{"compound": "a-SiO2 (4.1 OH/nm²)", "system": "MoCl5 adsorbed on a full inhibitor layer of butylphosphonic acid (bound by BuPO3H2 + OH* → PC4H10O3* + H2O; 3.4 per nm²), 1.45 nm² of surface per supercell", "method": "optB88-vdW//r2SCAN+rVV10", "remark": "not checked against measurements; one patch of a glass that a learned potential made; the slab has a lower form", "adsorption energy for molecular (undissociated) adsorption, negative if favourable [eV]": -0.97}
{"compound": "a-Al2O3 (7.2 OH/nm²)", "system": "reaction [C2H5O]* + MoF6 → F* + [C2H5O]MoF5 at a full inhibitor layer of ethanol (bound by EtOH + OH* → C2H5O* + H2O; 5.4 per nm²), 1.11 nm² of surface per supercell", "method": "rev-vdW-DF2//r2SCAN+rVV10", "remark": "not checked against measurements; one patch of a glass that a learned potential made; the slab has a lower form", "reaction energy before product desorption, relative to the separated reactants [eV]": -1.47, "reaction energy between isolated reactants and isolated products [eV]": -0.83}
{"compound": "Pt5TlAs", "space_group": "P4/mmm, no. 123", "system": "cell and coordinates from the r²SCAN meta-GGA", "method": "HSE06 + Boltzmann transport with a constant mean free path", "remark": "not checked against measurements", "transverse ordinary magnetoresistance Δρ/ρ0 (three-axis mean, B × mean free path = 100 T·nm) [%]": 1.2, "transverse ordinary magnetoresistance Δρ/ρ0 (three-axis mean, B × mean free path = 1000 T·nm) [%]": 44, "orbital magnetoresistance with field parallel to current (average of three axes, B times mean free path = 100 T nm) [%]": 0.30, "orbital magnetoresistance with field parallel to current (average of three axes, B times mean free path = 1000 T nm) [%]": 11}
{"compound": "α-Ga2O3", "space_group": "R-3c", "system": "In on Ga's site", "method": "r2SCAN", "r_min(In–O), charge state q = 0 [Å]": 2.04, "off-centre displacement of the In atom at charge 0 [Å]": 0.08}
{"compound": "saddle point for the gas-phase MoO2I2 + CH3OH → MoO2(CH3O)I + HI protonolysis reaction", "system": "via the spin-singlet route", "method": "ωB97X-D3(BJ)", "length of the forming H–I bond [Å]": 1.76, "Mayer's bond order for the nascent hydrogen-iodine bond": 0.70}
{"compound": "NF3 adsorbed on bare TiSi2(001), Strukturbericht type C54", "system": "coverage 0.64 per nm², reacted: split into N (on Si and Ti), F (on Si) and 2 × F (on Ti), 3 F-N bonds opened", "method": "r2SCAN+rVV10", "remark": "not checked against measurements; the thin slab distorts; the surface is metastable, as it has a lower form; other products may be lower", "energy change on reactive adsorption of the gas-phase molecule (negative if exothermic) [eV]": -13.49}
{"compound": "AlN", "system": "P-on-N substitution (PN), ground-state structure at each charge state q", "method": "HSE06", "remark": "not checked against measurements", "variation in defect formation energy with Fermi level at the top of the valence band, charge state +1, isotropic volume change of -1.5% [meV]": 285, "variation in defect formation energy with Fermi level at the top of the valence band, charge state +1, isotropic volume change of +1.5% [meV]": -278, "change in defect formation energy at -2% biaxial strain in the (001) plane for charge state +1, with the Fermi level at the VBM [meV]": 589, "change in defect formation energy at +2% biaxial strain in the (001) plane for charge state +1, with the Fermi level at the VBM [meV]": -545, "formation energy at -1% strain under [100] uniaxial stress relative to the unstrained crystal, charge state +1, energetically most favourable orientation, Fermi level at the valence band maximum [meV]": 96, "formation energy at +1% strain under [100] uniaxial stress relative to the unstrained crystal, charge state +1, energetically most favourable orientation, Fermi level at the valence band maximum [meV]": -98}
{"compound": "amorphous In-Ga oxide (In:Ga = 2:1)", "system": "random atom, defect-free", "method": "HSE06 ΔSCF on r2SCAN geometries", "remark": "not checked against measurements; a learned potential made the glass", "XPS binding-energy shift of In 3d from the indium average in the defect-free film (highest value among 4 sites) [eV]": -0.01, "1-standard-deviation spread of the In 3d XPS chemical shift over 4 sites [eV]": 0.04, "mean O 1s core-level binding-energy shift over 16 sites (relative to the O mean in the defect-free film) [eV]": 0.20, "O 1s core-level binding energy shift relative to the O average in the defect-free film (minimum over 16 sites) [eV]": -0.69, "XPS binding-energy shift of O 1s from the oxygen average in the defect-free film (highest value among 16 sites) [eV]": 1.05, "1-standard-deviation spread of the O 1s XPS chemical shift over 16 sites [eV]": 0.57}
{"compound": "V_O–F complex near the a-HfO2/a-InGaZnO4 interface", "system": "2.4 Å into the a-InGaZnO4 from interface 1", "method": "HSE06", "remark": "one site in one model; includes a wider rearrangement of the stack; a lower structure may be missing; not checked against measurements", "binding energy of F relative to interstitial F at 5.0 Å into the amorphous InGaZnO4, positive for bound, EF at the a-InGaZnO4 VBM [eV]": 1.19, "EB, positive when bound, relative to interstitial F 5.0 Å deep in amorphous InGaZnO4, EF at the centre of the amorphous InGaZnO4 gap [eV]": 1.19, "fluorine binding energy with respect to interstitial F 5.0 Å into amorphous InGaZnO4 (positive = bound), Fermi level at the conduction-band minimum of amorphous InGaZnO4 [eV]": 1.19}
{"compound": "gaseous Cu2(C10H21N2O)2 (C10H21N2O has SMILES CC(C)N=C([N-]C(C)C)OC(C)C)", "system": "from the crystal with space group P21/c, 4 formula units per primitive cell, an ordered model of a disordered crystal", "method": "rev-vdW-DF2", "molecular dipole moment [D]": 1.44, "⟨Cu–N⟩ [Å]": 1.870, "mean bridged Cu-Cu distance [Å]": 2.436}
{"compound": "RuAl", "space_group": "Pm-3m, no. 221", "system": "Si diffusing by the vacancy mechanism, occupying the Al lattice site, associated with a missing Al atom", "method": "r2SCAN", "remark": "this method missed its lab check; a structure wasn't relaxed in its final electronic state; an upper bound; the vacancy wasn't relaxed in its final electronic state", "activation energy of diffusion at a fixed vacancy concentration [eV]": 3.26}
{"compound": "clean Cu(111)", "system": "reaction Hf(NO3)4 → HfN4O12* (with its ring open), 0.88 nm² of surface per supercell", "method": "optB88-vdW//r2SCAN+rVV10", "remark": "not checked against measurements", "ΔE, separated reactants → adsorbed products, annealed surface [eV]": -3.04}